crystal & case & theory & remark & reaction enthalpy at 298 K [eV] \\
\hline
reaction 3 Ir(EtCp)(cod)(g) + 5 SiH4(g) → Ir3Si5(s) + 3 cyclo[C(CHCH3)CHCHCHCH](g) + 6 C2H4(g) + 3 C2H2(g) + 5/2 H2(g) + 6 CH4(g) & cod: 1,5-cyclooctadiene & ωB97M-V with measured sublimation enthalpies and rev-vdW-DF2's formation energy of the solid & this method missed its lab check & 1.19 \\